Calculated properties

Q: What does r2SCAN give for WMoRuNi [Pmm2, no. 25] (-0.8% uniaxial deformation along [010])?
A: The largest W–ligand distance in the first coordination shell is 2.763 Å and the mean transverse normal strain is 0.262 %.

Q: What does r2SCAN give for WAs [Pnma, no. 62] (under biaxial strain of +3% in the (001) plane)?
A: The largest W–ligand distance in the first coordination shell is 2.757 Å and the (001) out-of-plane strain is -2.453 %.

Q: What does r2SCAN give for WAu$_{3}$ [Pmmn, no. 59] (+1.5% uniaxial deformation along [010])?
A: The largest W–ligand distance in the first coordination shell is 3.053 Å and the mean transverse normal strain is -0.544 %.

Q: What does r2SCAN give for WTi3O8 [Immm] (+1.2% biaxial strain in the (001) plane)?
A: The largest W–ligand distance in the first coordination shell is 1.993 Å and the (001) out-of-plane strain is -0.605 %.

Task: estimate the r2SCAN+D3(BJ) result for VWTa2S8 [Imm2] (under 0.5 GPa).
Answer: largest W–ligand distance in the first coordination shell 2.411 Å and change in cell volume -1.064 %

Q: What does r2SCAN give for W3Mo2 [Fmmm]?
A: The largest W–ligand distance in the first coordination shell is 2.747 Å.

Task: estimate the r2SCAN result for ordered W$_{1.5}$Mo$_{0.5}$Si [Fmm2, no. 42] (-1% uniaxial deformation along [100]).
Answer: largest W–ligand distance in the first coordination shell 3.195 Å and mean transverse normal strain 0.276 %

Q: What does HSE06 give for orthorhombic WO$_{3}$ [Pbcn, no. 60]?
A: The largest W–ligand distance in the first coordination shell is 2.134 Å.

Task: estimate the PBEsol result for TiWMoCo [Imm2, no. 44] (-0.5% uniaxial deformation along [010]).
Answer: largest W–ligand distance in the first coordination shell 3.142 Å and mean transverse normal strain 0.165 %

Q: What does r2SCAN give for Ta3W2Mo [Cmmm] (-0.5% biaxial strain in the (100) plane)?
A: The largest W–ligand distance in the first coordination shell is 2.809 Å and the (100) out-of-plane strain is 0.630 %.

Task: estimate the r2SCAN result for Ta$_{3}$W$_{2}$Mo$_{3}$ [Immm, no. 71] (+1.6% uniaxial deformation along [010]).
Answer: largest W–ligand distance in the first coordination shell 3.217 Å and mean transverse normal strain -0.503 %

Q: What does r2SCAN give for WTi$_{2}$Al$_{3}$ [Amm2, no. 38] (+1.2% uniaxial deformation along [001])?
A: The largest W–ligand distance in the first coordination shell is 2.909 Å and the mean transverse normal strain is -0.423 %.

Q: What does r2SCAN give for WPO4F [C2/c] (+1% biaxial strain in the (001) plane)?
A: The largest W–ligand distance in the first coordination shell is 2.003 Å and the (001) out-of-plane strain is -0.610 %.

Q: What does PBEsol give for WPt$_{2}$Co [Cmcm, no. 63]?
A: The largest W–ligand distance in the first coordination shell is 2.805 Å.

Task: estimate the r2SCAN result for Nb2MoWPt2Al10 [Fmm2] (at 7.5 GPa).
Answer: largest W–ligand distance in the first coordination shell 2.888 Å and change in cell volume -4.176 %

Q: What does r2SCAN give for V$_{9}$MoW [Cm, no. 8] (at 3 GPa)?
A: The largest W–ligand distance in the first coordination shell is 3.048 Å and the change in cell volume is -1.377 %.